Computed values

Compound	Symmetry	Theory	Remark	DOS within ~0.4 eV of EF [states/eV per atom]
Pd9NiSn2	#123	PBEsol	not the ground state; doubtful	1.065